Calculated properties

At the HSE level, Se on O's site in monoclinic ZrO2 in P21/c (on the O site with 3 Zr neighbours at a mean 2.09 Å, net spin 0 μB at charge +2 and 1 μB at charge +1, in a metastable form at charge +2) (remark: it has rearranged away from the named sites; one charge is never the lowest (negative U); such energies were too low in their lab check) shows a vertical transition energy for radiative electron capture, initial charge state +2 of 0.62 eV and a vertical electron photoionization energy of the defect in charge state +1 of 4.52 eV.
According to RPBE, a niobium-vacancy complex (Nb_Ta–V_Ta) in alpha-Ta (at the lowest point of the migration energy curve) (remark: a rival form or path lies close; the same calculation in PBEsol missed its lab check) has an Ω_rel of -8.3 Å^3.
At the HSE06 ΔSCF level, a Si atom (bonded to 3 Si at 2.34 to 2.37 Å; 2.2 Å from the defect's centre; 3.3 Å into the Si from the interface) at a Si vacancy (charge 0; 2.1 Å into the Si from the interface) in a stack of SiO2 on Si(001) under 1.5% biaxial compression (remark: atoms' shifts narrowly missed their lab check; one small model of the interface; the frozen core made Si's shifts 12% too large in test molecules) shows a Si 2p core-level shift relative to the mean binding energy inside defect-free Si of -0.82 eV.
According to transition-state theory on r2SCAN+rVV10, the reaction Si-O + H2 → Si-H + H-O of one molecule with one Si-O bond in amorphous Zn2SiO4 (at one 1.68 Å bond picked as typical, with the attacked Si bonded to 4 O, and the leaving O to 1 Si and 3 Zn at angles of 87°, 108° and 108° to the bond) (remark: not checked against measurements; a learned potential made the glass; other bonds change too; may be several orders of magnitude too high; the search is unsure in glasses with a metal; reducing the cations instead may be far more favourable; the highest of 2 saddles; no tunnelling or back reaction) has a log10 of the rate constant in s⁻¹ from the pre-reaction complex at 25 °C of -28.1 and a log10(r/s⁻¹) for the per-bond rate r at 25 °C and an equilibrium gas pressure of 1 bar of -36.3.
At the GGA-PBEsol level, the band of the Si-H stretch of SiH bonded to three Si (2 modes per cell) beside the reacting site before the step SiHCl3(g) → SiHCl2* + Cl* (at two bonded surface atoms (bare Ge and bare Ge)) on otherwise H-covered Si(110) (1.3 nm² cell) (remark: not checked against measurements; rough, from few k-points) shows a sum of the two in-plane components of the infrared intensity per cell of 150 km/mol.
At the HSE06+D3(BJ) level, an extra hydrogen atom in an interstitial position near the boundary between HfO₂ (amorphous) and MoS₂ (monolayer) (host a-HfO₂, depth from interface 2: 0.5 Å, bonded neighbors: 1 O at q = +1, 1 S at q = -1) (remark: one site in one model; one charge is only metastable; this method missed its lab check) shows a Fermi level at the +1/-1 charge-state crossover, relative to the monolayer MoS₂ VBM of 2.99 eV, an EC − ε(+1/-1) for monolayer MoS₂ of -0.87 eV, a thermodynamic charge-state transition energy (+1/-1) measured from the valence band top of amorphous HfO₂ of 3.90 eV and an Ec − E(+1/-1), amorphous HfO₂ of 1.65 eV.
At the optB88-vdW//rev-vdW-DF2 level, the reaction Ru(dmbd)(CO)3* + O* → Ru(dmbd)(CO)2* + CO2* on Ru(10-15) (dmbd: 2,3-dimethylbutadiene) (remark: the same calculation in rev-vdW-DF2 missed its lab check; the barrier may be far too high, as the path may not begin at the reactant's lowest pose; only an estimate, as no saddle converged) shows an activation barrier with respect to the separately adsorbed reactants of 1.41 eV.
According to r²SCAN, an O atom (bonded to 3 Ga; 2.55 Å from the defect) at an O vacancy holding two H (charge 0; as two H on metals; the missing O was bonded to 3 Ga and 1 Zn; nearest metals Ga at 1.7 Å, Ga at 2.0 Å, Ga at 2.4 Å, Zn at 2.7 Å and Ga at 3.5 Å) in amorphous In-Ga-Zn oxide (In:Ga:Zn = 1:4:1) (remark: such values missed their lab check; a learned potential made the glass) has a C_Q(¹⁷O) of 5.67 MHz and an asymmetry ηQ of the quadrupole coupling tensor of 0.42.
At the r2SCAN on r2SCAN+rVV10 geometries level, the reaction Si-H + HBr → Si-Br + H2 of one molecule with one Si-H bond in amorphous SiC:H dielectric whose H atomic fraction is 42% (represented by Si₄₀C₄₄H₆₀) (cleavage of one 1.49 Å bond chosen for a low-lying product, between an attacked Si bonded to 1 H and 3 C and a leaving H bonded to 1 Si) (remark: barely checked against measurements; the glass is a bond-switching model; probably about 0.2 eV too low, to judge by coupled cluster on molecules) shows a transition-state energy relative to the gas-phase molecule and pristine glass of 1.05 eV and an E_act with respect to the molecule's most favorable state next to the bond of 0.46 eV.
At the rev-vdW-DF2 level, CO adsorbed on silicon-terminated ZrSi₂(021) (lattice axes c < a < b) (remark: this method missed its lab check on binding energies) shows an adsorption free energy in the harmonic approximation at 200 °C and 10 Pa of 0.01 eV, an adsorption free energy in the harmonic approximation at 300 °C and 10 Pa of 0.24 eV and an adsorption free energy in the harmonic approximation at 400 °C and 10 Pa of 0.46 eV.
According to r²SCAN, an excess chlorine atom in a-TiSi (one cell, most favorable site, Ti–2.46/2.47/2.51/2.55/2.70/2.83 Å) (remark: a most stable site has a host atom moved to another place, and a lower one may have been missed; a learned potential made the glass) has a vibration frequency of the softest of the three chlorine modes in a static host of 178 cm-1, a partial-Hessian vibrational frequency (only the Cl atom displaced, middle of three modes) of 244 cm-1 and a highest of the three normal-mode frequencies of chlorine in a rigid host of 282 cm-1.
According to GGA-PBEsol, HfO₂ (polar orthorhombic, No. 29) doped with Ca and W on 3.12% and 3.12% of the cation sites respectively (zero stress, one Hf₃₀CaWO₆₄ special quasirandom structure (SQS)) (remark: not checked against measurements) has a mean optical dielectric constant of 5.20.
According to HSE06-D3(BJ)//r2SCAN+rVV10, the etch step (*Si)2(*SiCl)GeCl + H(g) → (*Si)(*SiCl)GeHCl + *Si• (H• breaking the Ge-Si back bond, from the Ge side) on Si0.5Ge0.5(100)-(2×1), with one Cl on each dimer atom (at a site with one Ge that starts bonded to Cl at 2.16, Si at 2.40, Si at 2.41 and Si at 2.46 Å, whose 2.41 Å bond breaks, 1.22 nm² cell) (remark: its k-points omit Γ, so the gap may be too wide; one random arrangement of the alloy) has a computed Eg of the thin slab before reaction, surface states included of 1.89 eV, an E_HOMO (slab, before reaction, vs. vacuum) of -6.59 eV, a lowest unoccupied level of the slab relative to the vacuum level before reaction of -4.69 eV and a computed HOMO–LUMO gap of the thin slab with the reaction products adsorbed, including surface states of 1.12 eV.
At the PBEsol on HSE06 geometries level, hafnium on the silicon site paired with zirconium on the silicon site (Hf_Si–Zr_Si) in alpha-quartz SiO₂ in P3₂21 (charge -1, spin 1/2, about C1 symmetry, nucleus: O with 1 Si at 1.59 Å and 1 Zr at 1.97 Å, 1.97 Å from the atom with the most spin) (remark: a lower, rearranged state exists) shows a ¹⁷O A_iso of -12.2 MHz, a ¹⁷O anisotropic hfi parameter (A∥ − a)/2 of -2.09 MHz, a ¹⁷O CQ of -2.42 MHz and a net unpaired spin inside the atomic Voronoi polyhedron of 0.022 electrons.
According to rev-vdW-DF2, the band of the antisymmetric N-C stretch of CH3 bonded to N (one mode per cell) at the reacting site after the step SiMe3(NMe2) → SiMe3* + NMe2* on bare InP(110) (1.5 nm² cell) (remark: the product may have lower forms) has a mean internuclear distance r of the bonds taking part in the stretch of 1.449 Å.
At the r²SCAN level, an O vacancy holding one H (charge -1; with two electrons trapped on metals) in melt-quenched amorphous InGaZnO₄ (quench rate 270 K/ps) (remark: not checked against measurements; a learned potential made the glass; without the cell's charged background, about 0.2 eV higher per unit of positive charge; with the core hole its sign may differ; most sites may ionize in a larger cell; some sites aren't minima in HSE06; some sites include a lasting rearrangement of the glass; most sites are probably less stable than at charge +1) shows a defect-induced change in the average initial-state 1s binding energy of the same oxygen atoms within 4 Å of the defect (mean across 26 sites) of -0.05 eV, an initial-state O 1s binding energy shift (averaged over O atoms within 4 Å of the defect, relative to the same atoms in the defect-free structure, minimum of 26 sites) of -0.25 eV and an initial-state ΔEB(O 1s) (mean for the defect's O neighbors within 4 Å, referenced to the same atoms in the defect-free cell, highest of 26 sites) of 0.21 eV.